Calculations on MoSi (P213) with PBEsol (remark: doubtful: the average over energy may be far from the value at the Fermi level itself, and can even change the other way) yield a density of states N(E) averaged over approximately EF ± 0.4 eV of 0.651 states/eV per atom.
Calculations on WMo3Pt2Ag2 (Pm) with PBE yield a density of states N(E) averaged over approximately EF ± 0.4 eV of 0.814 states/eV per atom.